First-principles data

Calculations on Fe2Pt5Ni (I4/mmm) (-1.2% equibiaxial strain in (001)) with r2SCAN meta-GGA yield a cell length a of 5.414 Å, a unit-cell parameter c of 7.662 Å, a D_calc of 16.94 g/cm3, a mean NN distance of 2.707 Å, a shortest center-to-vertex distance in the Ni coordination polyhedron of 2.707 Å and a maximum first-shell bond length around nickel of 2.708 Å.

Calculations on In3Ga5Se5S3 (P3m1) (at 3 GPa) with r2SCAN+D3(BJ) yield a cell length a of 3.731 Å, a unit-cell parameter c of 30.90 Å, a D_calc of 5.277 g/cm3, a mean NN distance of 2.449 Å, a shortest center-to-vertex distance in the Ga coordination polyhedron of 2.362 Å and a maximum first-shell bond length around gallium of 2.573 Å.

Calculations on Ga2BP3 (P3m1) (+1.2% strain applied along the [0001] axis) with r2SCAN meta-GGA yield a cell length a of 3.639 Å, a unit-cell parameter c of 9.139 Å, a D_calc of 3.852 g/cm3, a mean NN distance of 2.168 Å, a shortest center-to-vertex distance in the P coordination polyhedron of 1.972 Å and a maximum first-shell bond length around phosphorus of 2.370 Å.

With r2SCAN meta-GGA, we obtain for CoNiTa4 (I422) a cell length a of 6.134 Å, a unit-cell parameter c of 4.902 Å, a D_calc of 15.15 g/cm3, a mean NN distance of 2.557 Å, a shortest center-to-vertex distance in the Co coordination polyhedron of 2.451 Å and a maximum first-shell bond length around cobalt of 2.610 Å.